DFT-r2SCAN run on PdNiSi2 (Pmn21), (100) surface, 10.2 Å film finished: work function = 4.72 eV
DFT-PBE run on ordered Ge0.75Si0.25O2 (Immm), neutral Si-on-Ge antisite (site 2 of 2), vs. pure elements, 36 atoms/cell (remark: doubtful) finished: formation energy = -2.82 eV
DFT-r2SCAN run on W3MoS2O6 (Cm) (remark: doubtful: it includes the strain energy of another functional's geometry) finished: formation energy = -1.73 eV per atom
r2SCAN+rVV10 run on SbSI (antimony sulfoiodide) (Pnma), substitutional Te impurity at the I site, 1 out of 8 finished: net spin moment of the cell = 1 μB, largest spin moment on one atom = 0.410 μB